Q: What does r²SCAN+rVV10 give for the reaction BuNH2 → C4H11N* (in which the surface's N-Si bond parts; BuNH2 = butylamine) on amorphous Si3N4 with 4.3 NH2 and 4.3 NH per nm² (1.16 nm² cell) (remark: one patch of a glass that a learned potential made; the slab has a lower form)?
A: The d$_{TS}$(N–Si) of the bond formed in the reaction is 2.24 Å, the d$_{TS}$(N–Si) of the bond cleaved in the reaction is 2.35 Å, the lower bound on the imaginary frequency along the reaction coordinate at the transition state is 167 1/cm and the zero-point energy correction to the transition-state energy relative to the separated reactants is 0.07 eV.

Q: What does r²SCAN+rVV10 give for the reaction NH3(g) → NH2* + H* (dissociative adsorption; NH2 goes to the Si atom and H to the C atom) at two bonded surface atoms (bare Si and bare C) on otherwise H-covered 4H-SiC(11-20) (1.07 nm² cell)?
A: The d(N–Si) at the TS (bond formed) is 1.85 Å, the d(H–C) at the TS (bond formed) is 1.60 Å, the d(N–H) at the TS (bond cleaved) is 1.26 Å and the lower-bound estimate of the transition structure's imaginary frequency is 1384 1/cm.

Task: estimate the r²SCAN+rVV10 result for the reaction NH3(g) → NH2* + H* (dissociative adsorption; NH2 goes to the Si atom and H to the Ge atom) at the two atoms of one dimer (bare Si and bare Ge) on clean Si(001)-2×1 (2.36 nm² cell).
Answer: d(N–Si) at the TS (bond formed) 1.83 Å, d(H–Ge) at the TS (bond formed) 1.77 Å, d(N–H) at the TS (bond cleaved) 1.51 Å and lower-bound estimate of the transition structure's imaginary frequency 1284 1/cm

Task: estimate the r²SCAN+rVV10 result for the reaction Mo(MeCp)(CO)2(NO) → MoC8H7NO3* (in which the surface's Si-Si bond parts; Mo(MeCp)(CO)2(NO) = dicarbonyl(methylcyclopentadienyl)(nitrosyl)molybdenum) on H-capped silicon (100)-(2×1) surface, one H on each atom of the dimers (simulation cell cross-section 1.18 nm²).
Answer: N-Si distance at the transition state (a bond that the reaction forms, shorter of two) 2.05 Å, N-Si distance at the transition state (a bond that the reaction forms, longer of two) 2.76 Å, Si-Si separation in the transition state, bond broken in the reaction 2.61 Å and lower bound on the imaginary frequency along the reaction coordinate at the transition state 151 1/cm